First-principles data

optB88-vdW//rev-vdW-DF2 run on Ir(hfac)(CO)2(ads) → Ir(CF3C(O)CC(CF3)O)(CO)2(ads) + H(ads) on Ir(211) bearing 7.7 O atoms per square nanometre, 1.82 nm² cell, hfac: hexafluoroacetylacetonate (remark: the same calculation in rev-vdW-DF2 missed its lab check on clean surfaces' barriers; the barrier may be far too high, as the path may not begin at the reactant's lowest pose) finished: activation energy (Ea) relative to the adsorbed reactant state = 2.99 eV, transition-state energy referenced to the vapor-phase reactant = 1.35 eV
optB88-vdW//rev-vdW-DF2 run on reaction AlH(hfac)* → AlH* + hfac* on Al/Cu-terminated θ-CuAl2(101), hfac: hexafluoroacetylacetonate (remark: the same calculation in rev-vdW-DF2 missed its lab check; the saddle has no imaginary mode on a rigid slab) finished: activation energy (Ea) relative to the adsorbed reactant state = 1.53 eV
rev-vdW-DF2 run on reaction Cu(CF3C(O)CC(CF3)O)(vtms)* → Cu(vtms)* + CF3C(O)CC(CF3)O* on Al/Cu-terminated η2-CuAl(001) (axes b < c < a), vtms: vinyltrimethylsilane, SiC5H12 (remark: this method missed its lab check) finished: activation energy (Ea) relative to the adsorbed reactant state = 0.10 eV
optB88-vdW//rev-vdW-DF2 run on Rh(C2H4)2* ⟶ Rh(C2H4)* + C2H4* on Al/Rh-terminated RhAl(110) with an Al(CH3) areal density of 4.0 per nm², 1.01 nm² cell (remark: the same calculation in rev-vdW-DF2 missed its lab check on clean surfaces' barriers; an adsorbed state may be short-lived) finished: activation energy (Ea) relative to the adsorbed reactant state = 0.59 eV